{"formula": "rhombohedral GaSiP", "sg": "R3m, rhombohedral", "xc": "PET-OMat-S (machine-learned potential)", "shear modulus (Hill average) [GPa]": 52.73, "Young's modulus (Hill average) [GPa]": 129.7, "elastic constant C11 [GPa]": 154.8, "elastic constant C12 [GPa]": 49.10, "elastic constant C13 [GPa]": 33.62, "elastic constant C33 [GPa]": 176.9}
{"formula": "tetragonal CrGeAl₂", "sg": "I4/mmm, tetragonal", "case": "at a pressure of 20 GPa", "xc": "WC", "magnetic moment [μB per atom]": 0.0}